Calculated properties

Calculations on amorphous HfO2 with 6.7 OH/nm² after adsorption of 0.8 HF/nm² (1.20 nm² cell) with r²SCAN+rVV10 (remark: a rebuilt layer, which a real surface needn't reach; one patch of a glass that a learned potential made) yield a mean Bader charge before the modification (surface O bonded to 1 H of the added atoms) of -1.26 e and a mean Bader charge after the modification (surface O bonded to 1 H of the added atoms) of -1.26 e.
Calculations on initially clean rutile TiO2(110) with 2.6 adsorbed HF molecules per nm² (1.15 nm² cell) with r²SCAN+rVV10 (remark: a rebuilt layer, which a real surface needn't reach; sensitive to the slab's thickness) yield a mean Bader charge before the modification (surface O bonded to 1 H of the added atoms) of -1.04 e, a mean Bader charge after the modification (surface O bonded to 1 H of the added atoms) of -1.23 e, a mean length of the intact back bonds to Ti before the modification (surface O bonded to 1 H of the added atoms) of 1.817 Å and a mean length of the intact back bonds to Ti after the modification (surface O bonded to 1 H of the added atoms) of 2.015 Å.
Calculations on H-saturated Si(110) (one H bonded to each top Si atom) after 4.8 HCl per nm² have been adsorbed (1.25 nm² cell) with r²SCAN+rVV10 (remark: a rebuilt layer, which a real surface needn't reach) yield a mean Bader charge before the modification (lifted surface Si bonded to 2 Cl of the added atoms) of 0.67 e, a mean Bader charge after the modification (lifted surface Si bonded to 2 Cl of the added atoms) of 2.04 e, a mean length of the intact back bonds to Si before the modification (lifted surface Si bonded to 2 Cl of the added atoms) of 2.344 Å and a mean length of the intact back bonds to Si after the modification (lifted surface Si bonded to 2 Cl of the added atoms) of 2.335 Å.
Calculations on initially unpassivated RuAl(110) with fluorine adsorbed to an areal density of 4.0 atoms/nm² (1.00 nm² cell) with r²SCAN+rVV10 (remark: a rebuilt layer, which a real surface needn't reach; r2SCAN+rVV10's magnetism here may be an artefact) yield a mean Bader charge before the modification (surface Al bonded to 1 F of the added atoms) of 1.72 e, a mean Bader charge after the modification (surface Al bonded to 1 F of the added atoms) of 1.91 e, a mean length of the intact back bonds to Ru before the modification (surface Al bonded to 1 F of the added atoms) of 2.573 Å and a mean length of the intact back bonds to Ru after the modification (surface Al bonded to 1 F of the added atoms) of 2.581 Å.
Calculations on initially bare wurtzite ZnO(10-10) with 1.5 O/nm² each replaced by 2 F (1.34 nm² cell) with r²SCAN+rVV10 yield a mean Bader charge before the modification (surface Zn bonded to 1 F of the added atoms) of 1.27 e, a mean Bader charge after the modification (surface Zn bonded to 1 F of the added atoms) of 1.32 e, a mean length of the intact back bonds to O before the modification (surface Zn bonded to 1 F of the added atoms) of 1.946 Å and a mean length of the intact back bonds to O after the modification (surface Zn bonded to 1 F of the added atoms) of 1.939 Å.
With r²SCAN+rVV10, we obtain for Al2O3 (amorphous, OH-terminated, rearranged) with Br substituted for OH at an areal density of 5.4 nm⁻² (1.11 nm² cell) (remark: a rebuilt layer, which a real surface needn't reach; one patch of a glass that a learned potential made) a mean Bader charge before the modification (surface Al bonded to 1 Br of the added atoms) of 2.59 e, a mean Bader charge after the modification (surface Al bonded to 1 Br of the added atoms) of 2.54 e, a mean length of the intact back bonds to O before the modification (surface Al bonded to 1 Br of the added atoms) of 1.841 Å and a mean length of the intact back bonds to O after the modification (surface Al bonded to 1 Br of the added atoms) of 1.821 Å.
Calculations on dimerized Si0.5Ge0.5(100) (2×1) with one Cl at each end of every dimer, after O adsorption at an areal density of 19.6 atoms per nm² (1.23 nm² cell) with r²SCAN+rVV10 (remark: a rebuilt layer, which a real surface needn't reach; one random arrangement of the alloy) yield a mean Bader charge before the modification (surface Si bonded to 3 O of the added atoms) of 0.44 e, a mean Bader charge after the modification (surface Si bonded to 3 O of the added atoms) of 2.94 e, a mean length of the intact back bonds to Ge before the modification (surface Si bonded to 3 O of the added atoms) of 2.392 Å and a mean length of the intact back bonds to Ge after the modification (surface Si bonded to 3 O of the added atoms) of 2.366 Å.
With r²SCAN+rVV10, we obtain for restructured a-SiO2 with OH groups after adsorption of 1.4 HF molecules per nm² (1.45 nm² cell) (remark: a rebuilt layer, which a real surface needn't reach; one patch of a glass that a learned potential made) a mean Bader charge before the modification (surface O bonded to 1 H of the added atoms) of -1.57 e, a mean Bader charge after the modification (surface O bonded to 1 H of the added atoms) of -1.34 e, a mean length of the intact back bonds to Si before the modification (surface O bonded to 1 H of the added atoms) of 1.625 Å and a mean length of the intact back bonds to Si after the modification (surface O bonded to 1 H of the added atoms) of 1.608 Å.
With r²SCAN+rVV10, we obtain for structurally rearranged NH2- and NH-functionalized amorphous Si3N4 that has adsorbed 5.2 HCl molecules per square nanometer (1.16 nm² cell) (remark: a rebuilt layer, which a real surface needn't reach; one patch of a glass that a learned potential made) a mean Bader charge before the modification (surface Si bonded to 1 Cl of the added atoms) of 3.20 e, a mean Bader charge after the modification (surface Si bonded to 1 Cl of the added atoms) of 3.17 e, a mean length of the intact back bonds to N before the modification (surface Si bonded to 1 Cl of the added atoms) of 1.720 Å and a mean length of the intact back bonds to N after the modification (surface Si bonded to 1 Cl of the added atoms) of 1.715 Å.
Calculations on AlN(10-10), with one OH on each top Al and one H on each top N, after adsorbing 2.2 HCl per nm² (0.93 nm² cell) with r²SCAN+rVV10 (remark: a rebuilt layer, which a real surface needn't reach; the starting surface has a lower form) yield a mean Bader charge before the modification (lifted surface Al bonded to 2 Cl of the added atoms) of 2.52 e and a mean Bader charge after the modification (lifted surface Al bonded to 2 Cl of the added atoms) of 2.53 e.
Calculations on a rearranged form of fluorinated monoclinic ZrO2(-111), with F, after adsorbing 3.0 HF per nm² (1.33 nm² cell) with r²SCAN+rVV10 (remark: a rebuilt layer, which a real surface needn't reach) yield a mean Bader charge before the modification (surface O bonded to 1 H of the added atoms) of -1.27 e, a mean Bader charge after the modification (surface O bonded to 1 H of the added atoms) of -1.31 e, a mean length of the intact back bonds to Zr before the modification (surface O bonded to 1 H of the added atoms) of 2.093 Å and a mean length of the intact back bonds to Zr after the modification (surface O bonded to 1 H of the added atoms) of 2.218 Å.
With r²SCAN+rVV10, we obtain for restructured a-InGaZnO4 with OH groups after adsorption of 5.2 HCl molecules per nm² (1.16 nm² cell) (remark: a rebuilt layer, which a real surface needn't reach; one patch of a glass that a learned potential made) a mean Bader charge before the modification (surface O bonded to 1 H of the added atoms) of -1.26 e, a mean Bader charge after the modification (surface O bonded to 1 H of the added atoms) of -1.27 e, a mean length of the intact back bonds to Ga, In, Zn before the modification (surface O bonded to 1 H of the added atoms) of 1.986 Å and a mean length of the intact back bonds to Ga, In, Zn after the modification (surface O bonded to 1 H of the added atoms) of 2.109 Å.
With r²SCAN+rVV10, we obtain for N adsorbed on clean Cu(100), coverage 1.0 nm⁻² (1.01 nm² cell) a mean Bader charge before the modification (surface Cu bonded to 1 N of the added atoms) of -0.01 e, a mean Bader charge after the modification (surface Cu bonded to 1 N of the added atoms) of 0.22 e, a mean length of the intact back bonds to Cu before the modification (surface Cu bonded to 1 N of the added atoms) of 2.502 Å and a mean length of the intact back bonds to Cu after the modification (surface Cu bonded to 1 N of the added atoms) of 2.544 Å.
Calculations on 4H-SiC(0001), with one H on each top Si atom, after adsorbing 6.1 HF per nm² (0.98 nm² cell) with r²SCAN+rVV10 (remark: a rebuilt layer, which a real surface needn't reach; on the hexagonally stacked one of this polytype's two terraces) yield a mean Bader charge before the modification (lifted surface Si bonded to 3 F of the added atoms) of 2.87 e, a mean Bader charge after the modification (lifted surface Si bonded to 3 F of the added atoms) of 3.27 e, a mean length of the intact back bonds to C before the modification (lifted surface Si bonded to 3 F of the added atoms) of 1.879 Å and a mean length of the intact back bonds to C after the modification (lifted surface Si bonded to 3 F of the added atoms) of 1.847 Å.
Calculations on I adsorbed on clean Ir(111), coverage 5.2 nm⁻² (0.76 nm² cell) with r²SCAN+rVV10 yield a mean Bader charge before the modification (surface Ir bonded to 1 I of the added atoms) of -0.07 e, a mean Bader charge after the modification (surface Ir bonded to 1 I of the added atoms) of -0.03 e, a mean length of the intact back bonds to Ir before the modification (surface Ir bonded to 1 I of the added atoms) of 2.699 Å and a mean length of the intact back bonds to Ir after the modification (surface Ir bonded to 1 I of the added atoms) of 2.699 Å.
With r²SCAN+rVV10, we obtain for Ge(100) slab with HCl uptake of 6.3 molecules per square nanometre, built from the bare p(2×2) surface with buckled dimers (1.28 nm² cell) (remark: a rebuilt layer, which a real surface needn't reach) a mean Bader charge before the modification (lifted surface Ge bonded to 2 Cl and 1 H of the added atoms) of 0.10 e, a mean Bader charge after the modification (lifted surface Ge bonded to 2 Cl and 1 H of the added atoms) of 1.30 e, a mean length of the intact back bonds to Ge before the modification (lifted surface Ge bonded to 2 Cl and 1 H of the added atoms) of 2.532 Å and a mean length of the intact back bonds to Ge after the modification (lifted surface Ge bonded to 2 Cl and 1 H of the added atoms) of 2.464 Å.
With r²SCAN+rVV10, we obtain for TiN(111), with a full layer of O in the places of the next N, after adsorbing 19.4 Cl per nm² (0.93 nm² cell) (remark: a rebuilt layer, which a real surface needn't reach) a mean Bader charge before the modification (lifted surface Ti bonded to 3 Cl of the added atoms) of 2.09 e, a mean Bader charge after the modification (lifted surface Ti bonded to 3 Cl of the added atoms) of 2.15 e, a mean length of the intact back bonds to O before the modification (lifted surface Ti bonded to 3 Cl of the added atoms) of 1.957 Å and a mean length of the intact back bonds to O after the modification (lifted surface Ti bonded to 3 Cl of the added atoms) of 1.885 Å.